Simulation summary

| Crystal | Symmetry | System | Theory | Remark | Result |
|---|---|---|---|---|---|
| Sr2AlO4 | I4/mmm | - | SevenNet-0 (machine-learned potential) | - | formation energy -2.70 eV/atom |
| ZnMnSe2 | #166 | - | HSE | not the ground state | average volume per atom 19.7 Å^3/atom |
| InSiS3 | P-31m | - | LDA | - | ε(0) 13.0 |
| SnBi2CaO6 | #146 | - | WC | - | electron band mass 1.01 m₀ |
| Au5Pd3Pt4 | #8 | - | GGA-PBEsol | - | bulk elastic modulus 219 GPa |
| BaSbAuTe3 | #11 | - | LDA | doubtful: it includes the strain energy of another functional's geometry | formation energy -0.62 eV/atom |
| ordered AlAs0.25Sb0.75 | #121 | - | r²SCAN | - | average volume per atom 27.7 Å^3/atom |
| TiRbKF4Cl2 | #8 | - | mBEEF | - | Rb2TiF4Cl2–K2TiF4Cl2 mixing energy (C2/m endmembers as reference) 3.367 meV atom⁻¹ |
| CoIrRuNb | #47 | -0.8% isotropic strain within the (001) plane | r²SCAN | - | maximum first-shell Nb–neighbour separation r_max 2.703 Å; ε⊥ (normal to the (001) plane) 0.740 % |
| Zn4Cd3S7 | #160 | - | GGA-PBEsol | - | elastic constant C13 46.62 GPa; elastic constant C33 127.9 GPa; elastic constant C44 20.70 GPa; νH 0.340; aggregate compressional wave velocity VP 4.732 km s⁻¹; S-wave velocity of the polycrystalline material 2.328 km s⁻¹ |
| Al7AgCa2 | #99 | - | LDA | - | average volume per atom 19.6 Å^3/atom |
| GaV4Ge | #123 | +1% isotropic strain within the (001) plane | mBEEF | - | electronic DOS in a window of about ±0.2 eV centered on the Fermi energy 0.792 states/eV per atom; energy relative to the unstrained structure 2.825 meV atom⁻¹; mean in-plane stress σ∥ (positive = tensile) 2.849 GPa |
| YAsO2F2 | #115 | - | GGA-PBEsol | - | imaginary part of the refractive index at 193 nm 1.181 |
| AlB2N3 | Imm2 | at 5 GPa | SG4 | - | average volume per atom 7.1 Å^3/atom |
| 1T-palladium ditelluride | - | -1% axial strain in the [11-20] direction | LDA+SOC | - | electronic DOS in a window of about ±0.2 eV centered on the Fermi energy 0.515 states/eV per atom; mean Fermi velocity ⟨vF⟩ 5.887 10⁵ m/s |
| KNaSrSn | F-43m | - | optB88-vdW | - | average volume per atom 32.8 Å^3/atom |
| ScSbO4 | P21/c | - | r²SCAN+D3(BJ) | - | theoretical minimum vertical band gap 3.063 eV |
| NiCu2In4 | R-3m | +2% biaxial strain in the (0001) plane | GGA-PBEsol | without LO-TO splitting | highest Γ-point phonon frequency 252 1/cm |
| Mo2SSeTe2 | R3m | - | r²SCAN+rVV10 | - | average volume per atom 22.1 Å^3/atom |
| HfTi3 | P4/mmm | - | OFR2 | - | electronic DOS in a window of about ±0.2 eV centered on the Fermi energy 1.602 states/eV per atom; mean Fermi velocity ⟨vF⟩ 3.329 10⁵ m/s |
| Al6AsP2Sb3 | #12 | - | BEEF-vdW | - | formation energy -0.08 eV/atom |
| Cr3Si-type NiV3 | - | - | AM05 | - | electronic DOS in a window of about ±0.2 eV centered on the Fermi energy 1.489 states/eV per atom |
| SnSi3Ge3C | #8 | - | GGA-PBEsol | - | formation energy 0.27 eV/atom |
| ordered Mg0.5Zn0.5Hf0.25Zr1.75 | #107 | - | MACE-MPA-0 (machine-learned potential) | without LO-TO splitting | highest Γ-point phonon frequency 228 1/cm |